First-principles data

Al2 N7 Sc3 Y2 in No. 160 by PET-OMAD-S (machine-learned potential) (remark: without LO-TO splitting) => highest optical phonon frequency at Γ 675 1/cm
Ag2 Mo1 in No. 71 by EAM (force field) (remark: without LO-TO splitting) => highest optical phonon frequency at Γ 170 1/cm
Sn5SSe4 in C2/m by PBEsol (remark: without LO-TO splitting) => highest optical phonon frequency at Γ 175 1/cm
KBi2NbSe6 in C2/m by SevenNet-0 (machine-learned potential) (remark: without LO-TO splitting) => highest optical phonon frequency at Γ 323 1/cm
Cu3 Fe7 Ni2 Pd2 in No. 99 by SevenNet-0 (machine-learned potential) (remark: without LO-TO splitting) => highest optical phonon frequency at Γ 305 1/cm
Cs2 I4 O2 U1 in No. 12 by MACE-MPA-0 (machine-learned potential) (remark: without LO-TO splitting) => highest optical phonon frequency at Γ 900 1/cm
Ag5FI4 in I4/mmm by GFN1-xTB (tight binding) (remark: without LO-TO splitting) => highest optical phonon frequency at Γ 169 1/cm
Ba1 F6 Ru1 in No. 166 by SevenNet-0 (machine-learned potential) (remark: without LO-TO splitting) => highest optical phonon frequency at Γ 558 1/cm
La1 Mo1 O6 Sb1 in No. 149 by CHGNet 0.3.0 (machine-learned potential) (remark: without LO-TO splitting) => highest optical phonon frequency at Γ 577 1/cm
C6H4BCl3N2Te in No. 12 by rVV10 (remark: without LO-TO splitting) => highest optical phonon frequency at Γ 3153 1/cm
Ba2PtCuZn6 in Fm-3m by SevenNet-l3i5 (machine-learned potential) (remark: without LO-TO splitting) => highest optical phonon frequency at Γ 293 1/cm
Ir1 K1 S2 in No. 164 by MACE-MPA-0+D3(BJ) (machine-learned potential) (remark: without LO-TO splitting) => highest optical phonon frequency at Γ 335 1/cm
RbY2TlSe4 in P-6m2 by MACE-MPA-0 (machine-learned potential) (remark: without LO-TO splitting) => highest optical phonon frequency at Γ 233 1/cm
Au2 In3 Sb2 in No. 42 by SevenNet-0 (machine-learned potential) (remark: doubtful: it relaxed to a cell whose proportions differ from the given one's by over 8%; without LO-TO splitting) => highest optical phonon frequency at Γ 116 1/cm
Bi1 O6 Pb2 Sc1 in No. 225 by PBEsol (remark: without LO-TO splitting) => highest optical phonon frequency at Γ 753 1/cm
Mo1 Nb3 Ru2 in No. 123 by SevenNet-0 (machine-learned potential) (remark: without LO-TO splitting) => highest optical phonon frequency at Γ 172 1/cm
Ni1 Pd5 in No. 189 by MACE-MPA-0 (machine-learned potential) (remark: without LO-TO splitting) => highest optical phonon frequency at Γ 205 1/cm
Cr5 Ni3 in No. 65 by r2SCAN (remark: without LO-TO splitting) => highest optical phonon frequency at Γ 325 1/cm
C5H12N2S in No. 14 by HSE06+D3(BJ) (remark: without LO-TO splitting) => highest optical phonon frequency at Γ 3420 1/cm
Ca1 Co1 Ge2 Pd1 in No. 119 by PBEsol (remark: without LO-TO splitting) => highest optical phonon frequency at Γ 262 1/cm
BaAg2SiTe3Se in Cmm2 by PBEsol (remark: without LO-TO splitting) => highest optical phonon frequency at Γ 404 1/cm
Cs3K3Sb2 in R-3m by SG4 (remark: without LO-TO splitting) => highest optical phonon frequency at Γ 180 1/cm
Ge1 Mo2 Sn1 in No. 160 by PET-OMat-S (machine-learned potential) (remark: without LO-TO splitting) => highest optical phonon frequency at Γ 269 1/cm
Al2 Cu1 P1 S2 in No. 119 by PET-MAD-S 1.6+D3(BJ) (machine-learned potential) (remark: without LO-TO splitting) => highest optical phonon frequency at Γ 464 1/cm